DFT results

Crystal; System; Method; Remark; Infrared band strength per cell for out-of-plane polarisation [km/mol]
α-cristobalite SiO2(101) with 4.9 single silanols per nm²; band of the C-H stretch of CH bonded to two C and Zr (5 modes per cell) at the reacting site after the step O-SiMe3* + ZrCp(NMe2)3 → O-Zr(C5H5)(NMe2)2* + SiMe3(NMe2) (earlier: SiMe3(NMe2) binds at O-H and loses NMe2 as HNMe2), 1.6 nm² cell; r²SCAN+rVV10; "not checked against measurements; the product may have lower forms"; 4.7